With transition-state theory on r²SCAN+rVV10 (no better than guessing on published processes), we obtain for the initial uptake of tricarbonyl(trimethylenemethane)ruthenium after the inhibitor aniline (100 Pa; a full layer wherever it stays) on bare NiSi(010), in the setting Pnma, whose b is the shortest axis versus amorphous SiO2 with 4.1 OH per nm² (precursor partial pressure 10 Pa) (remark: this method missed its lab check on sticking probabilities; first steps on ideal surfaces, not a film's selectivity; one patch of a glass that a learned potential made; the limits are for a further step that takes 1 s or no time; the reference surface relaxed to a lower form; the slab has a lower form; this approach missed its lab check on selectivity; uptake on NiSi(010) is rough) a lower limit of log10 of the uptake rate on NiSi(010) over that on SiO2 (150 °C) of -13.8, a lower limit of log10 of the uptake rate on NiSi(010) over that on SiO2 (250 °C) of -13.9, a lower limit of log10 of the uptake rate on NiSi(010) over that on SiO2 (350 °C) of -13.9, a upper limit of log10 of the uptake rate on NiSi(010) over that on SiO2 (150 °C) of -3.1, a upper limit of log10 of the uptake rate on NiSi(010) over that on SiO2 (250 °C) of -1.2 and a upper limit of log10 of the uptake rate on NiSi(010) over that on SiO2 (350 °C) of 0.8.